Computed values

When vanadium (V, which isn't a vacancy) on Al's site in α-AlF3 in R-3c is calculated with HSE (remark: a further charge may be stable; the carriers may be the host's own; a charge may not be stable; this method missed its lab check), the highest stable charge is 2 e. When the point defect Ag_Al in ScAl7N8 in Cm (an ordered alloy, on the 2a site with 4 N neighbours at a mean 1.91 Å) is calculated with DD-RSH-CAM (remark: the carriers may be the host's own; a charge may not be stable; a further charge may be stable), the highest stable charge is 4 e. When Br on P's site in zinc-blende AlP in F-43m is calculated with r²SCAN with HSE06 band edges (remark: a further charge may be stable), the highest stable charge is 2 e and the lowest stable charge is 0.00 e. When the point defect Fe_Bi in paraguanajuatite (Bi2Se3) is calculated with HSE (remark: this method missed its lab check), the highest stable charge is 0.00 e and the lowest stable charge is -1 e.